Computed values

formula  space group  system  measured  theory  remark  result
Ce2S2Te  I4/mmm  -  -  MACE-MPA-0 (machine-learned potential)  -  shear modulus (VRH average) 8.97 GPa; E_VRH 24.96 GPa; elastic tensor component C11 73.21 GPa; elastic tensor component C12 28.29 GPa; elastic tensor component C13 13.33 GPa; elastic tensor component C33 86.64 GPa
LuRu2GaC (lutetium ruthenium gallium carbide)  Cmcm, #63  -  -  PET-OMat-S (machine-learned potential)  -  lowest zone-center optical phonon frequency (negative if imaginary) 85.22 cm-1
NiIn4  Im-3m  -  -  GGA-PBEsol  -  compression modulus 69 GPa
Mn-Co-Ni-Al compound MnCoNi2Al4  P4/mmm, #123  -  -  MACE-MPA-0 (machine-learned potential)  -  compression modulus 150 GPa
InB2NSb2  P3m1, #156  cell parameters taken from GaB2NSb2  -  PET-MAD-S 1.6 (machine-learned potential)  -  shear modulus (VRH average) 44.51 GPa; E_VRH 120.8 GPa; elastic tensor component C11 241.9 GPa; elastic tensor component C12 91.84 GPa; elastic tensor component C13 76.68 GPa; elastic tensor component C33 296.9 GPa
ScPt5P (scandium platinum phosphide)  P4/mmm, #123  -  -  HISS  -  lowest zone-center optical phonon frequency (negative if imaginary) 76.68 cm-1
CaAg6Ga2  P4/mmm  -  -  WC  -  V/N 18.6 Å³ per atom
NaLi3O4  P1  P1 order  -  RPA@r²SCAN  doubtful: it includes the strain energy of another functional's geometry  enthalpy of formation -1.47 eV per atom
CsBi4Te6  C2/m  -  band gap 0.1 eV (approximate value)  r2SCAN meta-GGA  -  calculated VBM–CBM gap 0.62 eV
CdHg4S3Te2  Imm2, #44  -  -  PET-OMAD-S (machine-learned potential)  -  V/N 28.7 Å³ per atom
KRhSe2 (potassium rhodium selenide)  R-3m, #166  -  -  PET-OMat-S (machine-learned potential)  -  compression modulus 50 GPa
Cs2RbCrF6 (cesium rubidium chromium fluoride)  Fm-3m, #225  -  -  HSE06 hybrid DFT  -  V/N 19.8 Å³ per atom
Pb2HfNbO6 (lead hafnium niobium oxide)  Fm-3m, #225  -  -  HSE06 hybrid DFT  doubtful: it includes the strain energy of another functional's geometry  enthalpy of formation -2.21 eV per atom
Sc5SnTe4 (scandium tin telluride)  I4/m, #87  -  -  PET-OMat-S (machine-learned potential)  -  lowest zone-center optical phonon frequency (negative if imaginary) 42.37 cm-1
Mg-La-Ru compound MgLa3Ru  Pm-3m, #221  (001) plane strained biaxially by +1%  -  AM05  -  density of electronic states g(E) within roughly 0.2 eV on either side of the Fermi level 0.929 states/eV per atom; E_strained − E_unstrained 2.015 meV per atom; mean in-plane stress (negative in compression) 0.883 GPa
MnFe2MgN (manganese iron magnesium nitride)  P4/mmm, #123  (001) plane strained biaxially by -1%  -  GGA-PBEsol  -  density of electronic states g(E) within roughly 0.2 eV on either side of the Fermi level 0.830 states/eV per atom; spin polarization near the Fermi level -15.94 %; max. atomic spin moment ms 1.551 μ_B; element-resolved orbital moment for the most magnetic element 0.033 μ_B; E_strained − E_unstrained 2.651 meV per atom; mean in-plane stress (negative in compression) -3.852 GPa
Pb4Cd2Se3Te3  Cm, #8  4.5 GPa  -  HSE06 hybrid DFT  -  calculated VBM–CBM gap 0.60 eV
Sc4SiPS2  Cccm, #66  -  -  PET-OMat-S (machine-learned potential)  -  V/N 18.7 Å³ per atom
YScO4 (yttrium scandium oxide)  Cm, #8  (001) plane strained biaxially by -0.5%  -  rSCAN  -  calculated Eg^dir 4.179 eV
CeRuSbO  P4/nmm, #129  cell parameters taken from CeRuAsO  -  MACE-MPA-0 (machine-learned potential)  -  elastic tensor component C44 79.68 GPa; Hill-averaged Poisson ratio 0.349; isotropic aggregate VP 5.166 km/s; polycrystalline transverse sound velocity 2.490 km/s; Debye characteristic temperature from elastic data 325.2 K
indium oxide bromide (InOBr)  Pmmn, #59  -  -  HSE06+D3(BJ)  -  V/N 20.7 Å³ per atom
La4Ru4AlGa  C2  +2.4% biaxial strain in the (100) plane  -  DFT-LDA  -  density of electronic states g(E) within roughly 0.2 eV on either side of the Fermi level 0.493 states/eV per atom
NbW2MoS8 (niobium tungsten molybdenum sulfide)  P3m1, #156  -  -  r²SCAN+rVV10  -  elastic tensor component C33 51.22 GPa; elastic tensor component C44 13.62 GPa; Hill-averaged Poisson ratio 0.234
rock-salt TiC  Fm-3m  +0.5% uniaxial strain along [110]  -  MEAM (force field)  -  E_strained − E_unstrained 0.298 meV per atom; uniaxial stress (+ tensile, − compressive) 1.761 GPa